DFT results

Compound	Space group	Method	Surface energy [J/m²]
FeNbSe₃ (100)	P2₁/m	r2SCAN+rVV10	0.2
Sr₈HfZr₇O₂₄ (201)	P-1	DFT-r2SCAN	1.3